First-principles data

[Hg(C₂H₃N₃)(OH)(H₂O)]⁺ in aqueous solution, T-shaped, singlet, ligand bound by 1 ring N, protonated at ring N; ligand, in any protonation state: 1,2,4-triazole by B3LYP-D4/C-PCM with no outer waters => Hg–N_ring bond distance 2.066 Å, Hg–O(hydroxide) bond distance 1.996 Å, Hg–OH2 bond length 2.719 Å